Calculated properties

β-Ge3N4 (space group #176), Ge 3d5/2 core level by HSE06 → binding energy relative to the valence band maximum 29.17 eV
α-AgVO3 by r2SCAN → isochoric specific heat capacity (298 K) 0.466 kJ/(kg K)